Calculated properties

According to DFT-r2SCAN, an O atom (bonded to 2 In, 1 Ga and 1 Zn; 3.28 Å from the defect) at an O vacancy holding one H (charge -1; as H on metal; the missing O was bonded to 2 In and 1 Ga; nearest metals In at 1.9 Å, In at 2.5 Å, Ga at 3.1 Å, Ga at 3.7 Å and Ga at 3.8 Å) in amorphous InGaZnO4 (remark: such values missed their lab check; a learned potential made the glass; it may ionize in a larger cell; metals trap two of the electrons, and in HSE06 such forms are almost never as stable as charge +1; the sign means little, as η is near 1) has a ¹⁷O quadrupole coupling constant (C_Q) of -2.91 MHz and an asymmetry parameter η of the electric field gradient tensor of 0.92. According to CCSD(T)//ωB97X-D3(BJ), gaseous BMe2(NMe2) (name: (dimethylamino)dimethylborane) has an ionisation energy (vertical) of 9.13 eV. According to scalar-relativistic PBE0, an isolated system of one neutral rubidium atom and one neutral platinum atom (zero of energy at infinitely separated atoms, lowest electronic state obtained) (remark: not checked against measurements; lacks spin-orbit coupling, which matters here) has a V(r = 1.1 Å) of 146.4 eV, a V(r = 1.2 Å) of 92.02 eV, a V(r = 1.3 Å) of 57.94 eV, a V(r = 1.4 Å) of 36.18 eV, a V(r = 1.5 Å) of 22.16 eV and a V(r = 1.6 Å) of 13.13 eV. According to DFT-r2SCAN, SiGe (F-43m) with N replacing 3.7% of the Ge atoms (8.7×10²⁰ cm⁻³) (ordered alloy, periodic array of neutral dopants, at the undoped r2SCAN lattice, a competing form, site symmetry -43m) (remark: not checked against measurements) has an E_rel vs. the preferred configuration of 3m site symmetry of 0.22 eV, a ⟨dNN⟩ around N of 2.070 Å and a displacement of the N atom from its ideal lattice site of 0.00 Å. At the PBEsol on r2SCAN geometries level, Zn migration by the vacancy mechanism in TiSi2 (space group Fddd) (on Si's site, paired with a vacancy of Si, axes a < b < c) (remark: not checked against measurements; activation energies built on it missed their lab check) shows an Em in the (001) plane of 0.89 eV, an upper bound on the migration barrier for three-dimensional diffusion of 0.92 eV and a highest transition-state energy among the impurity hops, referenced to the ground-state impurity–vacancy complex of 0.83 eV. At the ωB97M-V//ωB97X-D3(BJ) level, the gas-phase dissociation Hf(SH)2⁺ → Hf(SH)⁺ + SH (remark: not checked against measurements; spin-contaminated) shows a ΔE_diss(0 K) of 3.53 eV. At the transition-state theory on optB88-vdW//r2SCAN+rVV10 level, the reaction O-H* + Hf(NMe2)4 → O-Hf(NMe2)3* + HNMe2 (Hf(NMe2)4 = tetrakis(dimethylamido)hafnium) at a full inhibitor layer of trimethoxy(phenyl)silane (bound by SiPh(OMe)3 + H* → SiC8H11O2* + CH4O; 2.1 per nm²), less one molecule per cell, on OH-terminated amorphous SiO2 (4.1 OH nm⁻²) (1.45 nm² slab cell, gas phase at 10 Pa) (remark: not checked against measurements; a higher saddle may lie on the way; an unconfirmed saddle; one patch of a glass that a learned potential made; the reference layer relaxed to a lower form; the slab has a lower form; with estimated vibrations) shows a log₁₀ of the net reaction rate per surface site (s⁻¹) at 150 °C, side reactions ignored of 4.1, a log₁₀ of the net reaction rate per surface site (s⁻¹) at 250 °C, side reactions ignored of 4.1 and a log₁₀ of the net reaction rate per surface site (s⁻¹) at 350 °C, side reactions ignored of 3.9. At the TASK on r2SCAN geometries level, GaAs (F-43m) with Cd on 3.12% of the Ga sites (6.9×10²⁰ cm⁻³) (periodic array of neutral dopants, at the undoped r2SCAN lattice, no spin-orbit coupling) (remark: not checked against measurements) shows an E_VBM − EF of the pure host at equal hole concentration with a homogeneous compensating background charge of 0.235 eV. According to scalar-relativistic ωB97M-V, an isolated system of one neutral thallium atom and one neutral lead atom (lowest-energy electronic solution found, head-on encounter, energy as ECM) (remark: not checked against measurements) has a distance of closest approach at 300 eV of 1.082 Å, a distance of closest approach at 1000 eV of 0.819 Å and a distance of closest approach at 3000 eV of 0.611 Å. According to B3LYP-D4/C-PCM with no outer waters, [Co(C2H4NO2)(H2O)4]+ (solvent: water) (octahedral, quartet, ligand bound by 1 amine N and 1 carboxyl O; ligand, in any protonation state: glycinate) has a maximum harmonic vibrational wavenumber of 3830 1/cm. At the optB88-vdW//rev-vdW-DF2 level, the deposition of MoSi2(s) from MoCl4(g) and 2 Si2H6(g), releasing 2 SiCl2(g) and 6 H2(g) (remark: this method missed its lab check, putting depositions too far uphill) shows a ΔE_elec of reaction of -1.34 eV, a ΔG_rxn (200 °C, each gas at 1 bar) of -4.17 eV, a ΔG_rxn (300 °C, each gas at 1 bar) of -4.70 eV and a ΔG_rxn (400 °C, each gas at 1 bar) of -5.23 eV. At the ωB97M-V//ωB97X-D3(BJ) level, the gas-phase dissociative electron attachment e⁻ + SiFCl2I → SiFClI + Cl⁻ (remark: not checked against measurements) shows a thermochemical reaction threshold ΔE(0 K) of 1.14 eV. At the DFT-r2SCAN level, an O atom (bonded to 1 In, 1 Ga and 1 Zn; 2.79 Å from the defect) at an O vacancy holding one H (charge -1; as H on metal; the missing O was bonded to 2 In and 1 Ga; nearest metals Ga at 1.5 Å, In at 1.7 Å, In at 2.3 Å, Ga at 3.8 Å and In at 3.9 Å) in amorphous In-Ga-Zn oxide (In:Ga:Zn = 2:1:1) (remark: not checked against measurements; a learned potential made the glass; metals trap two of the electrons, and in HSE06 such forms are almost never as stable as charge +1; without the cell's charged background, about 0.2 eV higher per unit of positive charge; with the core hole its sign may differ) shows an initial-state O 1s core-level binding energy shift relative to the O average in the defect-free film of -0.14 eV and an initial-state ΔBE(O 1s) vs. the same atom without the defect of -0.04 eV. According to ωB97M(2)//PBE0-D3(BJ), the gas-phase reaction BH2(OEt) → BH3 + MeCHO (remark: not checked against measurements) has an enthalpy change of the reaction at 298 K of 217.2 kJ mol⁻¹. At the r2SCAN+rVV10 level, the reaction Hf(NMe2)4 → C8H23HfN4* + H* (by C-H scission; Hf(NMe2)4 = tetrakis(dimethylamido)hafnium) at a full inhibitor layer of 1,3-dimethylimidazol-2-ylidene (bound by IMe → C5H7N2* + ½ H2; 3.4 per nm²), less one molecule per cell, on bare Cu(111) (1.48 nm² cell) (remark: not checked against measurements; from a constrained structure, not a true saddle; its electronic state is in doubt; the inhibitors move aside, over an unknown barrier) shows a ΔETS (vs. separated reactants) of 0.42 eV and a ΔE‡ (from the adsorbed state) of 1.50 eV. At the DFT-HSE06 level, O-site Cl in amorphous In-Ga mixed oxide ([In]:[Ga] = 2:1) (averaged over sites, EF = CBM, ½Cl2 and ½O2 references) (remark: a learned potential made the glass; not checked against measurements; some sites trap no further electrons; some of its traps are shallow in r2SCAN, and may ionise in a larger cell) shows a defect formation energy E^f[X^q] for q = -1 of 3.91 eV. According to DFT-HSE06, Ca on Y's site in cubic Y2O3 (space group Ia-3) (on the 8a site with 6 O neighbours at a mean 2.28 Å) (remark: a lower state may be missing; a charge may not be stable; not checked against measurements) has a PL FWHM (300 K, electron capture, initial charge 0) of 0.68 eV. At the harmonic transition-state theory on RPBE//rev-vdW-DF2 level, the reaction Ti(CH3)2Cp2* → Ti(CH3)Cp2* + CH3* on Al-terminated Al3Ti(110) (remark: it probably has a faster way to split; an earlier saddle may be higher) shows a log10 of the backward rate constant in site⁻¹ s⁻¹ at 300 °C and unit coverages of 11.7 and a base-10 logarithm of the reactive sticking coefficient at 300 °C of -7.7. At the DFT-r2SCAN level, non-polar orthorhombic (Pbcn) HfO2 with Pb on 6.25% of the cation sites and compensating vacancies on 3.12% of the O sites (stress-free, one quasi-random Hf30Pb2O62 cell) (remark: not checked against measurements) shows an E − E_Pca2_1 of 36.2 meV per formula unit. At the r2SCAN+rVV10 level, wz-AlN with B on 8.33% of all cation sites, added plane by plane to adjacent (0001) layers (supercell of Al44B4N48, σij = 0 for all components) shows a density of 3.287 g/cc, an effective polar-mode frequency perpendicular to the c-axis of 653 1/cm and an effective frequency of polar phonons polarized along c of 631 1/cm. At the r2SCAN-D4//PBE0-D3(BJ) level, the gas-phase reaction AlMe2(tBu) → AlHMe2 + Me2C=CH2 (remark: the same calculation in ωB97M-V missed its lab check) shows a Δ‡H at 298 K (one step) of 106.7 kJ mol⁻¹. According to DFT-r2SCAN, interstitial P in Cu2O (space group Pn-3m) (remark: this charge state isn't settled) has a shortest P–O bond length, q = +1 of 1.65 Å, a shortest P–O bond length, q = 0 of 1.63 Å and a shortest P–Cu bond length, q = -1 of 2.16 Å. At the DFT-PBEsol level, YRhIn (space group P-62m) (r2SCAN structure) shows a ballistic-limit conductance per cross-sectional area, current crossing the (0001) plane of 0.503 ×10¹⁵ S/m², a ballistic-limit conductance per cross-sectional area, current crossing the (10-10) plane of 0.332 ×10¹⁵ S/m², a ballistic-limit conductance per cross-sectional area, current crossing the (11-20) plane of 0.334 ×10¹⁵ S/m² and a ballistic-limit conductance per cross-sectional area, current crossing the (10-11) plane of 0.500 ×10¹⁵ S/m². According to HSE06 on r2SCAN geometries, a Zn atom (neighbours O at 1.88, 1.94 and 1.94 Å; nearest metal Ga at 2.80 Å; 2.35 Å from the defect) at an O vacancy holding one H (charge 0; as H on metal; the missing O was bonded to 1 Ga and 3 Zn; nearest metals Zn at 1.7 Å, Zn at 2.0 Å, Ga at 2.2 Å, Zn at 2.3 Å and Ga at 3.3 Å) in amorphous gallium zinc oxide with an atomic Ga:Zn ratio of 1:1 (remark: a learned potential made the glass; this form is never the stable one in HSE06) has an integrated s spin density within the atom's PAW sphere of 0.011 electrons, an on-site p spin magnetisation within the PAW radius of 0.021 electrons and a d spin density integrated over the atom's PAW sphere of 0.020 electrons.